Simulation summary

In2TeSe (space group P4/mmm) (6 GPa) was studied in rev-vdW-DF2, where its atomic volume equals 23.6 Å³/atom.

Within rev-vdW-DF2, Al2B2N3P (space group Pmm2) is found to have an electron band mass of 0.36 m0.

In2Ga2Al3P7 (space group I-4m2) was studied in SevenNet-l3i5 (machine-learned potential), where its E_form equals -0.46 eV per atom.

ZnGeO2 (space group P4/nmm) (constrained to the SnGeO2 lattice) was studied in LDA, where its harmonic average of the effective mass of holes over crystal directions equals 0.994 m0.